Simulation summary

formula & space group & method & electron mass (in the ab plane) [m_e] & electron mass (along c) [m_e] \\
\hline
Br6 Rb1 V1 Y1 & #163 & r2SCAN+U+rVV10 & 7.9 & 30 \\